When AuBe12 (I4/mmm) is calculated with r2SCAN, the N(EF) including spin-orbit coupling is 0.23 per eV per atom.